Computed values

When Ru3Ge5As2 in I-43m is calculated with r²SCAN, the total magnetic moment per atom is 0.00 μ_B/atom.
We ran r²SCAN on thorium copper phosphide (ThCu2P2) in P-3m1 (face: (0 0 1)) and found that its area fraction of {0001} facets in the Wulff shape is 21 %.